DFT results

Within r2SCAN meta-GGA, NiNbO4 (C2/m) is found to have a mass density of 4.96 g cm⁻³, an energy above the convex hull of competing phases of 61 meV per atom, a crystal binding energy relative to isolated atoms of 5.82 eV atom⁻¹ and a DOS(EF) of 0.30 per eV per atom. hexagonal Be3Cu2Mg (P6/mmm) was studied in r2SCAN meta-GGA, where its mass density equals 4.36 g cm⁻³, its energy above the convex hull of competing phases equals 68 meV per atom, its crystal binding energy relative to isolated atoms equals 3.55 eV atom⁻¹ and its DOS(EF) equals 0.26 per eV per atom. rhombohedral Mo5O12 (R-3c) was studied in r2SCAN+U, where its mass density equals 3.47 g cm⁻³ and its energy above the convex hull of competing phases equals 4 meV per atom. Within r2SCAN+rVV10, triclinic CdCu2SiS4 (P-1) is found to have a mass density of 4.14 g cm⁻³, an energy above the convex hull of competing phases of 96 meV per atom and a crystal binding energy relative to isolated atoms of 3.88 eV atom⁻¹. As measured, CdCu2SiS4 (orthorhombic, Pmn21) has a density of 4.27 g/cm³ (X-ray density). orthorhombic VCu2CsTe4 (Pma2) was studied in r2SCAN meta-GGA, where its mass density equals 4.78 g cm⁻³, its energy above the convex hull of competing phases equals 23 meV per atom and its crystal binding energy relative to isolated atoms equals 3.31 eV atom⁻¹. monoclinic ZrSc2O5 (C2/c) was studied in r2SCAN meta-GGA, where its mass density equals 4.35 g cm⁻³, its energy above the convex hull of competing phases equals 62 meV per atom and its crystal binding energy relative to isolated atoms equals 7.23 eV atom⁻¹. Within r2SCAN meta-GGA, Er3Zn4Si4 (C2/m) is found to have a mass density of 7.16 g cm⁻³ and a DOS(EF) of 0.346 per eV per atom. orthorhombic Be4Se3S (Pmn21) was studied in r2SCAN meta-GGA, where its mass density equals 3.84 g cm⁻³, its energy above the convex hull of competing phases equals 14 meV per atom and its crystal binding energy relative to isolated atoms equals 4.21 eV atom⁻¹. Within r2SCAN meta-GGA, orthorhombic Pa3SmNd2O12 (Imma) is found to have a mass density of 9.02 g cm⁻³ and an energy above the convex hull of competing phases of 20 meV per atom. Within r2SCAN+rVV10, Ti3TaN4 (Pm-3m) is found to have a mass density of 8.10 g cm⁻³, an energy above the convex hull of competing phases of 62 meV per atom, a crystal binding energy relative to isolated atoms of 7.10 eV atom⁻¹ and a DOS(EF) of 0.42 per eV per atom. tetragonal Sn2Co (I4/mcm) was studied in r2SCAN meta-GGA, where its mass density equals 9.03 g cm⁻³, its energy above the convex hull of competing phases equals 116 meV per atom, its crystal binding energy relative to isolated atoms equals 3.60 eV atom⁻¹ and its DOS(EF) equals 0.29 per eV per atom. orthorhombic ZnBi2O5 (Pbca) was studied in r2SCAN meta-GGA, where its mass density equals 8.39 g cm⁻³, its energy above the convex hull of competing phases equals 33 meV per atom and its crystal binding energy relative to isolated atoms equals 3.73 eV atom⁻¹. Hf2Ta2C3 (C2/m) was studied in DFT (PBEsol), where its mass density equals 13.73 g cm⁻³, its energy above the convex hull of competing phases equals 14 meV per atom and its DOS(EF) equals 0.29 per eV per atom. Within r2SCAN meta-GGA, LiRuAl2 (Fm-3m) is found to have a mass density of 5.01 g cm⁻³, an energy above the convex hull of competing phases of 63 meV per atom, a crystal binding energy relative to isolated atoms of 4.28 eV atom⁻¹ and a DOS(EF) of 0.36 per eV per atom. Within r2SCAN meta-GGA, cubic Cr3In2O12 (P213) is found to have a mass density of 3.20 g cm⁻³, an energy above the convex hull of competing phases of 5 meV per atom and a crystal binding energy relative to isolated atoms of 4.69 eV atom⁻¹. orthorhombic Mo3V2O12 (P21212) was studied in r2SCAN+U, where its mass density equals 3.43 g cm⁻³ and its energy above the convex hull of competing phases equals 33 meV per atom.